Calculated properties

## AgBS2 (space group P21), (100) surface, 13.0 Å film
PET-OMat-S (machine-learned potential) results
surface energy γ: 0.0 J/m2

## rhombohedral ScInSe2 (space group R3m, no. 160), (11-20) face, 5.7 Å thick layer
SevenNet-0 (machine-learned potential) results
surface energy γ: 0.4 J/m2

## tetragonal RuCoCu2 (space group P4/mmm, no. 123), (110) face, 3.5 Å thick layer
HSE06 results
remark: doubtful: it includes the strain energy of another functional's geometry
surface energy γ: 1.8 J/m2

## tetragonal KInTe2 (space group I4/mcm, no. 140), (100) face, 17.1 Å thick layer
PBEsol+D3 results
remark: doubtful: it includes the strain energy of another functional's geometry
surface energy γ: 0.4 J/m2

## orthorhombic AgSbS (space group Pnma, no. 62), (100) face, 18.5 Å thick layer
r²SCAN results
surface energy γ: 0.3 J/m2

## tetragonal Ir3Rh (space group I4/mmm, no. 139), (100) face, 3.8 Å thick layer
BEEF-vdW results
remark: doubtful: it includes the strain energy of another functional's geometry
surface energy γ: 2.8 J/m2

## monoclinic Sc6Te2Se (space group C2/m, no. 12), (010) face, 3.8 Å thick layer
PET-MAD-S 1.6 (machine-learned potential) results
surface energy γ: 1.2 J/m2

## ZnWO4 (space group P21/c), (010) surface, 7.0 Å film
WC results
remark: doubtful: it includes the strain energy of another functional's geometry
surface energy γ: 0.8 J/m2

## Ti4WRu3 (space group P4/mmm), (110) surface, 10.8 Å film
r²SCAN results
surface energy γ: 2.8 J/m2

## tetragonal YbNi2Ge2 (space group I4/mmm, no. 139), (100) face, 8.0 Å thick layer
HSE06 results
remark: doubtful: it includes the strain energy of another functional's geometry
surface energy γ: 1.2 J/m2

## tetragonal PtCu8 (space group I4/mmm, no. 139), (001) face, 5.4 Å thick layer
r²SCAN results
surface energy γ: 1.8 J/m2

## Y2RuF2 (space group I4/mmm), (100) surface, 7.0 Å film
vdW-DF-C09 results
remark: doubtful: it includes the strain energy of another functional's geometry
surface energy γ: 1.5 J/m2

## tetragonal Mg4AgIn5 (space group P4/mmm, no. 123), (110) face, 6.8 Å thick layer
HSE03 results
remark: doubtful: it includes the strain energy of another functional's geometry
surface energy γ: 0.6 J/m2

## orthorhombic CdZn4S2Se3 (space group Imm2, no. 44), (100) face, 3.9 Å thick layer
r2SCAN+D3(BJ)-ATM results
remark: doubtful: it includes the strain energy of another functional's geometry
surface energy γ: 0.5 J/m2

## hexagonal Mg3Y3AuCu2 (space group P-62m, no. 189), (10-10) face, 12.8 Å thick layer
HSE06 results
remark: doubtful: it includes the strain energy of another functional's geometry
surface energy γ: 1.2 J/m2

## tetragonal Mg2AgAlS4 (space group I-42m, no. 121), (100) face, 8.5 Å thick layer
r2SCAN+rVV10 results
surface energy γ: 1.1 J/m2